Computed values

Compound; Space group; System; Theory; Remark; Result
MnCoSi4; P4/mmm; -; DFT-r2SCAN; -; net magnetic moment 0.2 μB/atom
RbCuZnSe2; Cmme; -; HISS; -; bulk modulus 21 GPa
Sr-Zn-Ag compound SrZnAg; P-6m2; -; DFT (LDA); -; "density of states within about 0.2 eV of the Fermi level 0.585 states/eV per atom; mean Fermi velocity 5.886 10⁵ m/s"
thallium iridium oxide Tl4IrO4; C2/m; -; DFT-PBEsol; -; bulk modulus 23 GPa
sodium strontium arsenide NaSrAs; F-43m; -; DFT-PBEsol; doubtful; hole mass (harmonic mean over directions) 1.114 m_e
Ru5Al; P-62m; on the lattice of Cu5Al; DFT-r2SCAN; -; resistivity times mean free path, ρλ (along c) 7.642 10⁻¹⁶ Ω m²
tantalum niobium carbide Ta5NbC4; P4/m; at 6 GPa; DFT-r2SCAN; -; volume 12 Å³/atom
BaLaS2F; P4/nmm; -0.5% biaxial strain in the (100) plane; r2SCAN+D4; -; volume 26 Å³/atom